| Crystal | Space group | System | Theory | Remark | Result |
|---|---|---|---|---|---|
| ordered Sb2Se1.5Te1.5 | - | neutral V_Sb defect (site 2 of 4) in a sheet, 20-atom cell, from the pure elements | r2SCAN+D4 | doubtful: it includes the strain energy of another functional's geometry | formation energy 1.83 eV |
| Mn4Cr3Ru | Pmmm | - | DFT-PBEsol | doubtful | volume 11.3 Å³ per atom |